{"compound": "bixbyite In₂O₃", "space_group": "Ia3̄, No. 206", "system": "Mg substitutional on In, charge +1, spin 1, on the In site with 6 O at a mean 2.19 Å, about C1 symmetry, nucleus: In with 5 O at 2.09 to 2.20 Å, 3.7 Å from the atom with the most spin", "method": "r²SCAN on HSE06 geometries", "remark": "a lower, rearranged state exists; the isotropic part lacks core polarization", "isotropic hyperfine coupling constant a_iso for ¹¹⁵In [MHz]": -79.8, "anisotropic ¹¹⁵In hyperfine interaction constant b (A∥ = a + 2b) [MHz]": 0.52}